Within GGA-PBEsol, VCr2 [C2/m] is found to have a density of states within about 0.2 eV of the Fermi level of 0.578 states/eV per atom.
Within HSE, orthorhombic W₂Ni [Cmmm, No. 65] is found to have a density of states within about 0.2 eV of the Fermi level of 0.568 states/eV per atom.
Within MS2, tetragonal CaIr₂As₂ [I4/mmm, No. 139] is found to have a density of states within about 0.2 eV of the Fermi level of 0.385 states/eV per atom.
Within GGA-PBEsol, cubic InNiSn [F4̄3m, No. 216] is found to have a density of states within about 0.2 eV of the Fermi level of 0.368 states/eV per atom, a mean Fermi velocity of 9.306 10⁵ m/s, a shear modulus (Hill average) of 43.72 GPa, a Young's modulus (Hill average) of 113.6 GPa, an elastic constant C11 of 159.4 GPa and an elastic constant C12 of 61.46 GPa.